crystal & space group & case & method & strain energy E_s [meV/atom] & average in-plane stress (tensile positive) [GPa] \\
\hline
monoclinic Zn2SrF6 & C2/m, monoclinic & -1.2% biaxial strain in the (001) plane & r2SCAN meta-GGA & 1.236 & -1.133 \\
MgCd2S3 & P3m1 & -3% biaxial strain in the (0001) plane, other dimensions held & DFT-LDA & 21.50 & -5.222 \\